Q: What does EAM (force field) give for Ag2CuAl2 (Immm) (remark: doubtful: it relaxed to a cell whose proportions differ from the given one's by over 8%)?
A: The volume is 16 Å³/atom.